{"formula": "monoclinic TiTaNbAl9", "sg": "Cm", "xc": "r²SCAN+rVV10", "remark": "doubtful: it includes the strain energy of another functional's geometry", "ΔH_mix relative to TiNb2Al9 (C2/m) and TiTa2Al9 (C2/m) [meV/atom]": -0.285}
{"formula": "rhombohedral CrPI", "sg": "R3m", "xc": "DFT-LDA", "remark": "doubtful: it includes the strain energy of another functional's geometry", "E_f [eV/atom]": 0.02}
{"formula": "orthorhombic GeSi3", "sg": "Fmm2", "xc": "GFN1-xTB (tight binding)", "calculated ε(lowest unoccupied) − ε(highest occupied) [eV]": 0.035}
{"formula": "hexagonal MoCrS4", "sg": "P-6m2", "xc": "B3LYP", "calculated largest energy gap near the Fermi level [eV]": 1.026, "calculated ε(lowest unoccupied) − ε(highest occupied) [eV]": 1.026}